Calculated properties

crystal	symmetry	system	method	remark	IP [eV]
chalcopyrite MgSiN2	-	(110) surface plane, slab thickness = 8.1 Å	HSE06@PBE	-	6.24
RbNaClI	P4mm	(110) surface, 6.5 Å film	SCAN	-	6.19
Hf2ZrS6	C2/m	two-dimensional crystal, number of layers: 2	PBE+D3(BJ)	-	6.33
SiSn	Pmma	(001) surface plane, film thickness: 12.2 Å, termination: H	rSCAN	-	4.64
GaAlSb2	R3m	(11-20) surface plane, slab thickness = 8.6 Å	LDA	-	4.89
Ga3Te2Se	-	two-dimensional crystal	PBE+D4	doubtful	5.01
Al3As2Sb	P3m1	(11-20) surface, 10.3 Å film	vdW-DF2	-	5.12
wolframite InTaO4	-	(010) surface plane, slab thickness = 17.4 Å	GGA-PBEsol	-	7.04